compound	symmetry	system	method	remark	result
ordered In0.5Al0.5Sb	R3m	+1% equibiaxial strain in (0001)	GGA-PBEsol	-	volume 32.3 Å³/atom
PtS2Cl6	P-1	-	rev-vdW-DF2	doubtful	hole mass (harmonic mean over directions) 1.343 m_e
Pb6CdS7	I4/mmm	+0.5% equibiaxial strain in (001)	GGA-PBEsol	-	calculated band gap 0.48 eV
IrNi3Cu6Al2	P3m1	-	HSE06	-	density of states within about 0.4 eV of the Fermi level 0.287 states/eV per atom
Sc2GeTe4	Fd-3m	-	GAM	-	bulk modulus 34 GPa
InSeF	C2/m	-	GGA-PBEsol	-	hole mass (harmonic mean over directions) 0.675 m_e
HfNb3O8	R-3m	+2% equibiaxial strain in (0001), other strain components zero	PET-OMAD-S (machine-learned potential)	-	energy relative to the unstrained cell 14.36 meV/atom; mean in-plane stress, positive in tension 10.75 GPa
SrO2	I4/mmm	+1% uniaxial strain along [100]	r2SCAN+SOC	-	calculated band gap 3.44 eV
Pd6AuCu	P4/mmm	+2.4% uniaxial strain along [001], other dimensions held	r2SCAN+SOC	-	density of states within about 0.2 eV of the Fermi level 1.042 states/eV per atom
SrTlO6Cl	P312	-	r²SCAN	-	elastic constant C44 33.19 GPa; Poisson's ratio (Hill average) 0.333; longitudinal speed of sound in a polycrystal 4.866 km/s; transverse speed of sound in a polycrystal 2.436 km/s; elastic Debye temperature 339.2 K
Ni2Ag2In5Bi	P3m1	-	SevenNet-0 (machine-learned potential)	without LO-TO splitting	top optical phonon 169 cm-1
Ti3Te4	R-3m	-	rev-vdW-DF2	-	energy of formation -0.45 eV/atom
LaTiPt2Ge2	P-3m1	-	r²SCAN	-	density of states within about 0.2 eV of the Fermi level 0.606 states/eV per atom
MgHfNi4	F-43m	-	BEEF-vdW	-	lowest optical phonon at the zone centre (negative if imaginary) 99.79 cm⁻¹
CuCNSe	P63mc	at the lattice parameters of CuCNS	HSE06+BSE	-	median energy of the optical transitions 5.147 eV
C3FN	P21/m	under an applied pressure of 3 GPa	HSE06+D3	-	mean electron mass 1.22 m_e
SnSi6C3Ge4	R3m	-	GGA-PBEsol	-	volume 17.0 Å³/atom
TiCo4Al5	P4/mmm	-	GGA-PBEsol	-	density of states within about 0.2 eV of the Fermi level 0.465 states/eV per atom
ordered Ba0.5Ca0.5ZrO3	P4/mmm	at the lattice parameters of BaCaTi2O6	evGW0@r2SCAN	-	calculated band gap 5.50 eV
ScO2	Fm-3m	-	vdW-DF2	-	volume 11.5 Å³/atom
Mg2ZnAl2	P2/m	-	HSE06	doubtful	density of states within about 0.2 eV of the Fermi level 0.299 states/eV per atom
CdTiGa2	P4/mmm	-	PET-MAD-S 1.6 (machine-learned potential)	-	lowest optical phonon at the zone centre (negative if imaginary) 106.7 cm⁻¹
ordered Zr0.75Ti0.25Se2	Cmmm	+3% [010] uniaxial strain	SOGGA	-	calculated band gap 0.00 eV
TiFe6Ge4Si2	P6/mmm	-	HSE06	-	spin polarisation near the Fermi level 3.72 %
Fe5BGe2	I4/mcm	+3% equibiaxial strain in (100), other strain components zero	PET-OMat-S (machine-learned potential)	-	energy relative to the unstrained cell 16.01 meV/atom; mean in-plane stress, positive in tension 7.397 GPa
VN2S6	R3	-	rev-vdW-DF2	-	calculated band gap 0.00 eV
CoCu2In4	R-3m	-	AM05	doubtful: it includes the strain energy of another functional's geometry	energy of formation 0.21 eV/atom
AgCuHgGeTe4	Ama2	-	HSE06	-	density of states within about 0.4 eV of the Fermi level 0.281 states/eV per atom
K5AgO2Se	P4/mmm	ε = +2% along [001], all other strain components zero	HSE06	-	mean electron mass 0.55 m_e
In4Al3P5As2	R3m	-	HSE06	-	volume 24.0 Å³/atom
CuPt-ordered InAs0.5Sb0.5	-	under an applied pressure of 2 GPa	GGA-PBEsol	-	volume 30.2 Å³/atom
YHf2Al4	I4/mmm	-	MACE-MPA-0 (machine-learned potential)	-	shear modulus (Hill average) 43.92 GPa; Young's modulus (Hill average) 114.6 GPa; elastic constant C11 173.6 GPa; elastic constant C12 65.46 GPa; elastic constant C13 58.78 GPa; elastic constant C33 169.9 GPa